Calculated properties

1. one Ar atom on free-standing monolayer 1H-WS2 with a vacancy of one W and three of its S neighbours (cut from the upper face), at the transition state for permeation: HSE06-D3(BJ) on r²SCAN+rVV10 geometries (remark: the defect has reconstructed, with an atom moved to another site) computed E_LUMO − E_HOMO at Γ (77 sheet atoms per periodic cell) 1.12 eV
2. one Cl atom on defective freestanding ML 1H-WS2 (single S vacancy in the top plane), relaxed site after arrival from above: r²SCAN+rVV10 computed E_LUMO − E_HOMO at Γ (80 sheet atoms per periodic cell) 0.58 eV
3. one O2 molecule on free-standing monolayer h-BN with a ten-atom hole (two fused rings) whose 8 rim atoms each carry one H, the relaxed defect's two sides differ, and one is called the upper, chemisorbed: r²SCAN+rVV10 (remark: bonds of the sheet break open; the molecule pulls one of the sheet's atoms from its place; one such state, which may not be the lowest) computed E_LUMO − E_HOMO at Γ (94 sheet atoms per periodic cell) 4.46 eV
4. one N2 molecule on a freestanding defect-free InSe single layer, in the potential well within the aperture: HSE06-D3(BJ) on r²SCAN+rVV10 geometries computed E_LUMO − E_HOMO at Γ (64 sheet atoms per periodic cell) 2.26 eV
5. one Ar atom + pristine 1L-WSe2 (1H phase, no substrate), at the equilibrium physisorption geometry: HSE06-D3(BJ) on r²SCAN+rVV10 geometries computed E_LUMO − E_HOMO at Γ (81 sheet atoms per periodic cell) 2.03 eV